## W2Ga in I4/mcm, tetragonal
PET-OMat-S (machine-learned potential) results
volume: 15.6 Å³/atom

## eta-AuSn4 in Ccce, orthorhombic
MACE-MPA-0 (machine-learned potential) results
remark: without LO-TO splitting
highest zone-center phonon: 122 cm-1

## ScHf2NbO8 in I-4, tetragonal
HSE06+BSE results
binding energy of the lowest direct exciton: 0.676 eV
energy of the lowest bright exciton: 4.425 eV
refractive index at 589 nm with excitons: 2.322

## ScMgAu2 in P4/mmm, tetragonal
AM05 results
remark: doubtful
mean Fermi velocity: 6.423 10⁵ m/s